DFT results

zinc-blende InAs in F-43m, Gd on In's site | r2SCAN+rVV10 | distance from the Gd atom to its nearest neighbour, As (charge 0) 2.76 Å | displacement of the Gd atom from the lattice site (charge 0) 0.17 Å
AlAs, Gd-for-Al substitution (GdAl) | DD-RSH-CAM | distance from the Gd atom to its nearest neighbour, As (charge +2) 2.82 Å | displacement of the Gd atom from the lattice site (charge +2) 1.04 Å | distance from the Gd atom to its nearest neighbour, As (charge 0) 2.72 Å | displacement of the Gd atom from the lattice site (charge 0) 0.20 Å
GaAs, Gd-for-Ga substitution (GdGa) | r2SCAN (remark: this charge state isn't settled) | distance from the Gd atom to its nearest neighbour, As (charge 0) 2.66 Å | displacement of the Gd atom from the lattice site (charge 0) 1.21 Å